Computed values

formula; space group; case; functional; remark; surface energy [J/m²]
pyrite-type rhodium(IV) oxide; -; (110) surface, 10.2-Å-thick slab; HSE06; doubtful: it includes the strain energy of another functional's geometry; 1.74
LaPt2Ge; Pnma; (001) surface, 8.8-Å-thick slab; PET-OMat-S (machine-learned potential); -; 1.02
SnZn2Sb2; I4cm; (100) surface, 4.2-Å-thick slab; PBEsol; -; 0.45
AuRhO2; P6_3/mmc; (10-10) surface, 13.3-Å-thick slab; r2SCAN+D3(BJ); -; 1.48
LaScO3 (lanthanum scandium oxide); P-6m2; (11-20) surface, 17.8-Å-thick slab; PBEsol; -; 1.66
Y5PtAu4; P4/mmm; (101) surface, 3.5-Å-thick slab; PBEsol; -; 1.45
rutile molybdenum(IV) oxide; -; (110) surface, 3.5-Å-thick slab; PET-MAD-S 1.6 (machine-learned potential); -; 1.72
Mg3S2Se; Immm; (010) surface, 10.6-Å-thick slab; r2SCAN; -; 0.44
Sr2MgRhO6; I4/m; (100) surface, 5.5 Å film; PBEsol; not the ground state; 1.23
Sc4CoPd2Zn; R-3m; (10-10) surface, 4.0 Å film; PBEsol; -; 1.55
Ca2CrNbO6; P2_1/c; (010) surface, 8.2-Å-thick slab; PBEsol; not the ground state; 1.43
CaMgGe; Pnma; (100) surface, 7.4-Å-thick slab; MACE-MPA-0+D3(BJ) (machine-learned potential); -; 1.14
LaNi2Ga; P63/mmc; (10-10) surface, 3.6 Å film; PET-OMat-S (machine-learned potential); -; 1.35
PtAg2Cu3; R3m; (11-20) surface, 5.4 Å film; r2SCAN; -; 1.46
tetragonal silver tetraiodocadmate; I-42m; (101) surface, 11.3-Å-thick slab; r2SCAN+SOC; doubtful: it includes the strain energy of another functional's geometry; 0.10
RuCoNi2; R-3m; (10-10) surface, 6.6-Å-thick slab; r2SCAN; doubtful: it includes the strain energy of another functional's geometry; 2.45